{"compound": "GaBAsSb", "space_group": "Pmm2", "system": "at 3 GPa", "method": "DFT (r2SCAN)", "longest Sb–neighbour distance in the first coordination sphere [Å]": 2.536, "relative change in volume ΔV/V_0 [%]": -3.379}